Q: What does PBEsol ΔSCF on r2SCAN+rVV10 geometries give for a C atom (in C5H7O; bonded to 3 H and C; one of 2 alike) of reacted acetylacetone (enol) (split into C5H7O (on Si) and OH (on Si)) on clean (100) surface of silicon with p(2×2) ordering of buckled dimers (θ = 0.85 nm⁻²) (remark: other products may be lower; less sure, as electrons probably drifted into a level that the hole pulls down)?
A: The binding energy E_b of the carbon 1s level with respect to the vacuum level of the surface without adsorbates (calibrated to one measured line) is 290.00 eV.

Q: What does r²SCAN give for interstitial O₂ in amorphous In-Zn-O (In:Zn = 2:1) (charge -2, as a peroxide ion, with O bonded to Zn at 1.95 Å, In at 2.22 Å, Zn at 2.37 Å, and O bonded to In at 2.18 Å, In at 2.22 Å, Zn at 2.27 Å) (remark: a learned potential made the glass)?
A: The O–O bond distance is 1.454 Å, the maximum harmonic wavenumber ν̃_max of the defect atoms, host held fixed is 918 1/cm and the average Bader effective charge of the O in question is -0.71 e.

Task: estimate the HSE06 on r2SCAN geometries result for an O atom (bonded to 1 In and 2 Ga; 2.79 Å from the defect) at an O vacancy holding one H (charge +1; as H on metal; the missing O was bonded to 2 In and 1 Ga; nearest metals Ga at 1.7 Å, In at 2.1 Å, In at 3.3 Å, In at 3.5 Å and Ga at 3.6 Å) in In-Ga-Zn oxide (amorphous, 2:3:1 metal atomic ratio) (remark: such values missed their lab check; a learned potential made the glass).
Answer: ¹⁷O QCC (C_Q) 5.67 MHz

Task: estimate the ωB97M-V//r2SCAN+rVV10 with a CCSD(T) cluster correction result for the etch step (*N)2(*NH)Si(NH2) + HF(g) → (*N)2SiF(NH2)···*NH2 (HF adding across the Si-N back bond (to *NH)) on β-Si3N4(0001) with 6.0 NH2 and 6.0 NH per nm² (1.50 nm² cell) (remark: r2SCAN+rVV10 missed its lab check on barriers; a higher saddle may lie on the way; the saddle covers only part of the step).
Answer: activation energy from the adsorbed state 1.36 eV, energy of the transition state relative to the isolated reactants 0.73 eV and transition-state energy relative to the final state, E_TS − E_FS 0.35 eV

Q: What does r²SCAN give for an O atom (bonded to 1 In, 1 Ga and 1 Zn; 2.24 Å from the defect) at interstitial H (charge -1; as a hydroxyl; nearest metals In at 2.5 Å, In at 2.7 Å, Ga at 2.9 Å, In at 3.0 Å and Ga at 3.0 Å) in InGaZnO₄ (amorphous, low density, 5.53 g/cm³) (remark: not checked against measurements; a learned potential made the glass; it may ionize in a larger cell; metals trap two of the electrons, and in HSE06 such forms are almost never as stable as charge +1; without the cell's charged background, about 0.2 eV higher per unit of positive charge; with the core hole its sign may differ)?
A: The initial-state oxygen 1s core-electron binding energy minus its mean value in the film without defects is 0.03 eV and the initial-state chemical shift of the O 1s XPS binding energy from the same atom's defect-free value is 0.24 eV.

Task: estimate the r2SCAN+rVV10 result for a C atom (bonded to 3 H and C; C-C 1.48 Å) of intact adsorbed acetone on clean (0001) face of Al₂O₃ in the alpha phase (θ = 0.73 nm⁻²).
Answer: d_min(C–H) 1.09 Å, longest C-H bond distance 1.10 Å and vertical offset Δz from the highest non-H atom of the pre-adsorption surface 2.6 Å

Task: estimate the r2SCAN-D4//ωB97X-D3(BJ) result for gaseous SbO2Br (name: bromodioxoantimony) (remark: not checked against measurements).
Answer: vertical ionisation energy (VIE) 10.91 eV, first adiabatic ionization energy 10.59 eV, electron affinity (vertical) 2.07 eV, adiabatic electron affinity 3.50 eV and VDE of the anion 4.08 eV

Task: estimate the r2SCAN with HSE06 band edges result for potassium at the germanium position (KGe) in zinc blende Ge₀.₅Si₀.₅ (best-case growth conditions for incorporation, μ_K = -0.58 eV and μ_Ge = 0 eV with the elemental standard states as zero) (remark: not converged with the cell's size; not checked against measurements).
Answer: E_f(q = -1, E_F = E_VBM) 5.88 eV and ΔH_f (E_F = E_VBM + E_g/2) 5.33 eV